Computed values

Cs2PbSbH (space group P21/m) was studied in DFT-PBEsol (remark: doubtful: the gap is so narrow that the bands may be inverted), where its direction-averaged hole mass m_h (harmonic mean) equals 0.498 m_0.
Within MACE-MPA-0 (machine-learned potential), a neutral Co vacancy (V_Co) in WCo2Si3 (space group P-4m2) (24-atom cell, from the pure elements) is found to have a formation energy E_f of 2.3 eV.
Within PET-OMat-S (machine-learned potential), Ni3Pt4Ta2 (001) (space group C2/m) (22.6 Å film) is found to have a γ_surf of 2.2 J/m².
Within r²SCAN+rVV10, PtK2Sb2 (100) (space group Cmcm) (13.8 Å film) is found to have an electron affinity χ of 2.5 eV.
Y3CuZn2 (space group P4/mmm) was studied in HSEsol, where its calculated E_g equals 0.0 eV.
Ge3SiC (space group Cm) was studied in DFT-HSE06, where its density of states within about 0.4 eV of the Fermi energy equals 0.020 states/eV per atom.
Within HISS, a neutral Sr vacancy (V_Sr) in HfLa2SrO6 (space group R3) (40-atom cell) is found to have a calculated widest DOS gap near the Fermi level E_F of 5.001 eV, a calculated occupied-unoccupied gap of 0.171 eV, a total magnetization of the cell of 2 μB and a highest spin magnetic moment among all atomic sites of 0.430 μB.
Ni7Pd5 (space group Cmmm) was studied in DFT-HSE06, where its total magnetic moment per atom equals 0.7 μ_B/atom.
Ni4PdPt2 (space group R3m) was studied in PET-OMat-S (machine-learned potential), where its volume per atom equals 13 A^3/atom.
A sheet of SrBi2O4 (space group R-3m) (1 layer) was studied in r²SCAN+D3(BJ), where its electron affinity χ equals 1.4 eV.
Within r²SCAN+rVV10, In substituting for Bi in RbBi2 (space group Fd-3m) (1 in 16) (remark: doubtful: the k-mesh, or the interpolation on it, may be too coarse) is found to have a density of states within about 0.4 eV of the Fermi energy of 0.309 states/eV per atom.
ScLi2SbS4 (space group P2/m) was studied in TM, where its volume per atom equals 19 A^3/atom.
Within TASK, ordered LiTe0.5S1.5 (010) (space group P2_1/c) (5.7 Å film) is found to have an IP of 5.1 eV.
In3HfSc2 (110) (space group P4/mmm) (8.9 Å film) was studied in DFT-r2SCAN, where its γ_surf equals 1.1 J/m².
Within DFT (LDA), a Pd atom occupying a Cu lattice site (Pd_Cu) in Cu3Co2Ti3 (space group P-62m) (1 in 9) (remark: doubtful: it includes the strain energy of another functional's geometry) is found to have a substitution energy E_sub of -1.0 eV.
A Br atom occupying a S lattice site (Br_S) (4-fold site) in V3S4 (space group P6_3/m) (1 in 16) was studied in MACE-MPA-0 (machine-learned potential), where its substitution energy E_sub equals 0.7 eV.
Within DFT (LDA), In substituting for Zn (next to 3 Hf, 8 Ni and 3 Zn) in HfNi3Zn2 (space group P-3m1) (1 in 12) is found to have a density of states within about 0.4 eV of the Fermi energy of 0.594 states/eV per atom.
Ta3Te4 (0001) (space group P6_3/m) (5.3 Å film) was studied in HISS, where its density of states within about 0.2 eV of the Fermi energy equals 0.339 states/eV per atom.
An Al atom occupying a Ni lattice site (Al_Ni) in trirutile Ta2NiO6 (1 in 4) was studied in DD-r²SCANH, where its calculated widest DOS gap near the Fermi level E_F equals 3.290 eV, its calculated occupied-unoccupied gap equals 0.000 eV, its total magnetization of the cell equals 5 μB and its highest spin magnetic moment among all atomic sites equals 1.745 μB.
IrSbS (010) (space group Pca2_1) (12.0 Å film) was studied in r²SCAN+rVV10, where its IP equals 5.0 eV.
Neutral N at an interstitial site (N_i) in tetragonal CsO2 (space group I4/mmm) (24-atom cell) was studied in DFT-PBEsol, where its density of states within about 0.4 eV of the Fermi energy equals 1.181 states/eV per atom.
Within DFT-PBEsol, Cu2YO4 (space group I4_1/a) is found to have a total magnetic moment per atom of 0.1 μ_B/atom.
The (11-20) surface of Ti2InN (space group R-3m) (7.7 Å film) was studied in r²SCAN+SOC, where its density of states within about 0.2 eV of the Fermi energy equals 0.645 states/eV per atom.
A F atom occupying an O lattice site (F_O) in Sc6Y2O (space group Fm-3m) (1 in 4) was studied in OFR2 (remark: doubtful: it includes the strain energy of another functional's geometry), where its substitution energy E_sub equals 1.1 eV.